Simulation summary

InP, nearest-neighbor Sn_{In}–Vac_{P} pair, charge +2, atom: P with 3 In at 2.57 to 2.59 Å and 1 Sn at 2.61 Å, 2.6 Å from the defect; r²SCAN; QTAIM atomic charge of P in the ground state -0.83 e; defect-induced change in the Bader charge on phosphorus -0.01 e